Crystal  Symmetry  System  Method  Remark  Formation enthalpy [eV]
ordered In0.25Ga0.25Al0.5N  I-42m  neutral In on the Al site, 40-atom cell, from the pure elements  AM05  doubtful: it includes the strain energy of another functional's geometry  3.1
Mg14CuAl  P-6m2  neutral Mg vacancy defect (next to 2 Cu and 10 Mg), 48-atom cell, from the pure elements  SG4  doubtful: it includes the strain energy of another functional's geometry  0.8
ordered Hf0.25Zr0.5Ti0.25S2  -  neutral S vacancy defect (site 1 of 8) in a sheet, 36-atom cell, from the pure elements  PET-OMat-S (machine-learned potential)  -  2.2
CoPdNi14  Amm2  neutral Ni vacancy defect (site 5 of 7), 48-atom cell, from the pure elements  PET-OMat-S (machine-learned potential)  -  1.3